First-principles data

According to HSE06 hybrid DFT, the complex formed by a N dopant on an O site and a N dopant on an O site (NO–NO) in sapphire (Al2O3) (lowest formation energy configuration for each q) (remark: the supercell may bias an open shell's anisotropy; not checked against measurements) has a Fermi level above EV at which the stable charge state changes between +2 and +1, for a hydrostatic volume change of -1.5% of 2.040 eV, a Fermi level above EV at which the stable charge state changes between +2 and +1, for a hydrostatic volume change of +1.5% of 2.167 eV, a (+2/+1) charge transition level above the VBM at -2% biaxial strain in the (001) plane of 1.874 eV, a (+2/+1) charge transition level above the VBM at +2% biaxial strain in the (001) plane of 2.113 eV, a (+2/+1) charge transition level above the VBM at -1% strain under uniaxial stress along [100], most favorable defect orientation of 2.056 eV and a (+2/+1) charge transition level above the VBM at +1% strain under uniaxial stress along [100], most favorable defect orientation of 2.118 eV.

According to HSE06 hybrid DFT, the C–vacancy pair (CSi–VSi) in c-Si (lowest formation energy configuration for each q) (remark: the spin is unsure) has a Fermi level above EV at which the stable charge state changes between 0 and -1, for a hydrostatic volume change of -1.5% of 0.574 eV, a Fermi level above EV at which the stable charge state changes between 0 and -1, for a hydrostatic volume change of +1.5% of 0.629 eV, a charge transition level ε(0/-1) relative to the VBM at -2% biaxial strain in the (001) plane, most favorable defect orientation of 0.464 eV, a charge transition level ε(0/-1) relative to the VBM at +2% biaxial strain in the (001) plane, most favorable defect orientation of 0.476 eV, a (0/-1) charge transition level above the VBM at -1% strain under uniaxial stress along [110], most favorable defect orientation of 0.506 eV and a (0/-1) charge transition level above the VBM at +1% strain under uniaxial stress along [110], most favorable defect orientation of 0.564 eV.

According to HSE06 hybrid DFT, the complex formed by N in an interstitial position and O in an interstitial position (N_i–O_i) in 4H-SiC (P6_3mc, #186) (lowest formation energy configuration for each q) (remark: not checked against measurements) has a Fermi level above EV at which the stable charge state changes between +1 and -1, for a hydrostatic volume change of -1.5% of 1.622 eV, a Fermi level above EV at which the stable charge state changes between +1 and -1, for a hydrostatic volume change of +1.5% of 1.635 eV, a (+1/-1) charge transition level above the VBM at -2% biaxial strain in the (001) plane of 1.730 eV, a (+1/-1) charge transition level above the VBM at +2% biaxial strain in the (001) plane of 1.362 eV, a (+1/-1) charge transition level above the VBM at -1% strain under uniaxial stress along [100], most favorable defect orientation of 1.604 eV and a (+1/-1) charge transition level above the VBM at +1% strain under uniaxial stress along [100], most favorable defect orientation of 1.563 eV.

At the HSE06 hybrid DFT level, a B dopant on a Hf site (BHf) in m-HfO2 (lowest formation energy configuration for each q) (remark: the supercell may bias an open shell's anisotropy; not checked against measurements) shows a Fermi level above EV at which the stable charge state changes between 0 and -1, for a hydrostatic volume change of -1.5% of 0.862 eV, a Fermi level above EV at which the stable charge state changes between 0 and -1, for a hydrostatic volume change of +1.5% of 0.861 eV, a (0/-1) charge transition level above the VBM at -2% biaxial strain in the (001) plane of 0.952 eV, a (0/-1) charge transition level above the VBM at +2% biaxial strain in the (001) plane of 0.809 eV, a Fermi level above EV at which the stable charge state changes between 0 and -1, at -1% strain under uniaxial stress along [100] of 0.920 eV and a Fermi level above EV at which the stable charge state changes between 0 and -1, at +1% strain under uniaxial stress along [100] of 0.785 eV.

According to HSE06 hybrid DFT, Tc replacing Ga in β-gallia (#12) (in its lowest form at each charge) (remark: the supercell may bias an open shell's anisotropy; not checked against measurements) has a Fermi level above EV at which the stable charge state changes between +2 and +1, for a hydrostatic volume change of -1.5% of 0.865 eV, a Fermi level above EV at which the stable charge state changes between +2 and +1, for a hydrostatic volume change of +1.5% of 0.860 eV, a (+2/+1) charge transition level above the VBM at -2% biaxial strain in the (001) plane of 0.906 eV, a (+2/+1) charge transition level above the VBM at +2% biaxial strain in the (001) plane of 0.743 eV, a Fermi level above EV at which the stable charge state changes between +2 and +1, at -1% strain under uniaxial stress along [100] of 0.883 eV and a Fermi level above EV at which the stable charge state changes between +2 and +1, at +1% strain under uniaxial stress along [100] of 0.840 eV.

At the HSE06 hybrid DFT level, a Ga dopant on a Si site (GaSi) in beta-Si3N4 (lowest formation energy configuration for each q) (remark: the supercell may bias an open shell's anisotropy; not checked against measurements) shows a Fermi level above EV at which the stable charge state changes between 0 and -1, for a hydrostatic volume change of -1.5% of 0.637 eV, a Fermi level above EV at which the stable charge state changes between 0 and -1, for a hydrostatic volume change of +1.5% of 0.646 eV, a (0/-1) charge transition level above the VBM at -2% biaxial strain in the (001) plane of 0.517 eV, a (0/-1) charge transition level above the VBM at +2% biaxial strain in the (001) plane of 0.788 eV, a (0/-1) charge transition level above the VBM at -1% strain under uniaxial stress along [100], most favorable defect orientation of 0.630 eV and a (0/-1) charge transition level above the VBM at +1% strain under uniaxial stress along [100], most favorable defect orientation of 0.664 eV.